{"compound": "RbK2SbBr6", "space_group": "R3", "system": "neutral missing Sb atom (V_{Sb}), 40-atom cell", "method": "DFT-PBEsol", "cell spin magnetic moment [μ_B]": 3, "highest spin moment of any atom [μ_B]": 0.418}
{"compound": "CrS2 (chromium sulfide)", "space_group": "R3m", "system": "Cl-on-S substitution (Cl_{S}) (site 1 of 2), 1 in 32", "method": "rVV10+U", "cell spin magnetic moment [μ_B]": 33, "highest spin moment of any atom [μ_B]": 2.864}
{"compound": "Be3Zn4Te7 (beryllium zinc telluride)", "space_group": "R3m", "system": "Bi-on-Te substitution (Bi_{Te}) (site 5 of 7), 3.57% Bi", "method": "DFT-PBEsol", "remark": "doubtful", "cell spin magnetic moment [μ_B]": 0.364, "highest spin moment of any atom [μ_B]": 0.048}
{"compound": "sillimanite (Al2SiO5)", "space_group": "Pnma", "system": "Fe substituting for Si, 1 in 4", "method": "DFT-r2SCAN", "cell spin magnetic moment [μ_B]": 4, "highest spin moment of any atom [μ_B]": 2.971}
{"compound": "WMoS2Te2", "space_group": "R3m", "system": "Bi-on-Mo substitution (Bi_{Mo}), 1 in 4", "method": "DFT-r2SCAN", "remark": "doubtful: the moment doesn't fit the electron count, so bands are partly filled on this k-mesh", "cell spin magnetic moment [μ_B]": 0.557, "highest spin moment of any atom [μ_B]": 0.085}
{"compound": "ReOCl4", "space_group": "I4", "system": "S substituting for O, 1 in 5", "method": "rVV10", "cell spin magnetic moment [μ_B]": 4.995, "highest spin moment of any atom [μ_B]": 0.569}
{"compound": "columbite-type SnO2", "system": "Lu-on-Sn substitution (Lu_{Sn}), 12.5% Lu", "method": "TASK", "cell spin magnetic moment [μ_B]": 1, "highest spin moment of any atom [μ_B]": 0.162}
{"compound": "MgAl2O4", "space_group": "Cmcm", "system": "H substituting for O (next to 4 Al), 1 in 40", "method": "DFT-r2SCAN", "cell spin magnetic moment [μ_B]": 1, "highest spin moment of any atom [μ_B]": 0.096}